optB88-vdW//rev-vdW-DF2 predicts that the reaction CH2* → CH* + H* on Ni/Si-terminated NiSi(111) (remark: the same calculation in rev-vdW-DF2 missed its lab check) has an activation barrier relative to the adsorbed reactant of 1.30 eV.